Q: What does harmonic transition-state theory on optB88-vdW//rev-vdW-DF2 give for the step Al(N(CH₃)₂)F₂* → AlF₂* + N(CH₃)₂* on the Al/Ni-terminated NiAl(110) surface (remark: the same calculation in rev-vdW-DF2 missed its lab check on barriers)?
A: The log10 of the rate constant of the forward reaction in s⁻¹ at 200 °C is 3.4, the log10 of the rate constant of the forward reaction in s⁻¹ at 300 °C is 5.2, the log10 of the rate constant of the forward reaction in s⁻¹ at 400 °C is 6.5, the base-10 logarithm of the per-site reverse rate constant in s⁻¹ at 300 °C and unit coverages is 11.8 and the log10 of the reactive sticking probability at 300 °C is 0.0.

Q: What does GGA-PBEsol give for Ba-doped polar orthorhombic ZrO₂ (Pca2₁) with Ba on 3.12% of cation sites and charge-compensating vacancies on 1.56% of O sites ((001) film at 0% biaxial strain, one quasi-random Zr31BaO63 cell, single domain, axis 1 the long one and 3 along the polarization as counted from fluorite) (remark: not checked against measurements)?
A: The e33 is -1.52 C m⁻², the e31 is -1.52 C m⁻², the e32 is -1.94 C m⁻², the e15 is -0.26 C m⁻² and the e24 is 0.69 C m⁻².

Task: estimate the PBEsol + dilute-defect thermodynamics result for Si₂Ta (P6₂22, #180) (0.2 at.% excess Si) (remark: the same calculation in r2SCAN missed its lab check on diffusion in compounds).
Answer: effective activation energy of Si vacancy diffusion along the c axis at 300 °C (formation + migration) 3.98 eV, effective activation energy for diffusion along c via the Ta antisite-vacancy pair at 300 °C (formation + migration) 9.63 eV and c-axis effective activation energy for diffusion mediated by Si interstitials at 300 °C, E_f + Em 3.67 eV

Task: estimate the r2SCAN+rVV10 result for the reaction O-H* + Ru(acac)2(CO)2 → O-Ru(acac)(CO)2* + Hacac (Ru(acac)2(CO)2 = bis(acetylacetonato)dicarbonylruthenium) on OH- and NH-terminated β-Si₃N₄(0001) (6.0 OH/nm², 6.0 NH/nm²) (1.50 nm² cell) (remark: not checked against measurements; the slab has a lower form).
Answer: ΔE_rxn (separated reactants → adsorbed products) -0.16 eV, reaction energy from the separated reactants to the separated products 0.90 eV, ΔE, separated reactants → separated products, annealed surface 0.52 eV and by-product desorption energy 1.06 eV

Task: estimate the r2SCAN ΔSCF on r2SCAN+rVV10 geometries result for a surface Cl atom (bonded to Si; 1.1 Å below the adsorbate-free surface's top heavy atom) beside intact adsorbed 1,3-dimethylimidazol-2-ylidene on Si(100)-(2×1):Cl with Cl–Si–Si–Cl dimers (coverage 0.85 per nm²) (remark: a bond of the surface opens).
Answer: BE(Cl 2p3/2) relative to E_vac of the surface prior to adsorption (single-line experimental calibration) 202.84 eV

Task: estimate the optB88-vdW//rev-vdW-DF2 result for CHCHCC adsorbed on Si/Ti-terminated C54-TiSi2(131) (axes a < b < c) (remark: the same calculation in rev-vdW-DF2 missed its lab check).
Answer: ΔE_form (ref. CH₄(g) and H₂(g)) 4.35 eV

Q: What does scalar-relativistic r2SCAN give for the isolated neutral Ir–Pb diatomic system (lowest electronic state found, spin-unrestricted) (remark: spin-contaminated, so the true ground state's may differ)?
A: The Nα − Nβ at R = 0.45 Å is 1.

Q: What does r2SCAN+rVV10//rev-vdW-DF2 give for the elementary step AlH₂(N(CH₃)₃)* → AlH(N(CH₃)₃)* + H* over the Ru(0001) slab (remark: this method puts whole depositions too far uphill)?
A: The reaction energy with each species adsorbed separately is -0.01 eV.